formula; space group; system; method; remark; result
Ir₂PdSi₂ (100); P4/mbm; 17.5 Å thick film; BLYP; -; density of states within about 0.2 eV of the Fermi level 0.398 states/eV per atom
Hf4C3; R-3m; (11-20) surface, 6.5 Å film; DFT-PBEsol; -; density of states within about 0.2 eV of the Fermi level 0.588 states/eV per atom
PtNi2; C2/m; -; DFT-HSE06; doubtful: the run may have ended in a false, metastable or unconverged electronic or spin state; "density of states within about 0.2 eV of the Fermi level 0.361 states/eV per atom; spin polarisation near the Fermi level -48.59 %; largest spin moment on one atom 1.207 μB"
CaCoPdGe₂ (100); I4̄m2; 6.1 Å thick film; DFT-PBEsol; -; "density of states within about 0.2 eV of the Fermi level 0.645 states/eV per atom; spin polarisation near the Fermi level -7.83 %"
LaIrIn₂ (001); Cmcm; 16.3 Å thick film; r2SCAN+SOC; -; density of states within about 0.2 eV of the Fermi level 0.543 states/eV per atom
ZrAuZn2; F-43m; (110) surface, 4.5 Å film; DFT-PBEsol; -; density of states within about 0.2 eV of the Fermi level 0.698 states/eV per atom
BaHfAs₂ (112̄0); P6₃/mmc; 6.0 Å thick film; DFT-HSE06; -; density of states within about 0.2 eV of the Fermi level 0.209 states/eV per atom
Ag₂Zn₂Sn (101); P4/mbm; 10.7 Å thick film; DFT-PBEsol; doubtful; density of states within about 0.2 eV of the Fermi level 0.284 states/eV per atom
MoSi₂; -; (001) slab, ~8 Å thick, outermost Si replaced by As; DFT-r2SCAN; -; density of states within about 0.2 eV of the Fermi level 0.642 states/eV per atom
HfTa₂C₂ (010); Immm; 4.3 Å thick film; vdW-DF3-opt1; -; density of states within about 0.2 eV of the Fermi level 0.629 states/eV per atom
HfNb₂WN₄ (112̄0); P6̄m2; 7.4 Å thick film; DFT-PBEsol; -; density of states within about 0.2 eV of the Fermi level 0.471 states/eV per atom
Fe₅Co₃PdNi (110); P4mm; 3.8 Å thick film; DFT-r2SCAN; -; "density of states within about 0.2 eV of the Fermi level 0.521 states/eV per atom; spin polarisation near the Fermi level -46.36 %; largest spin moment on one atom 3.311 μB"